According to r2SCAN+U+rVV10, the aluminum vanadium bromide Al2VBr8 in C2/m, no. 12 has a Néel temperature TN of 1.7 K, a mean-field transition temperature TMF of 3.6 K, a Weiss temperature θW of -3.7 K, an energy span of the magnon dispersion of 0.62 meV, a highest magnon speed of 0.54 km s⁻¹ and a minimum spin-wave velocity of 0.13 km s⁻¹.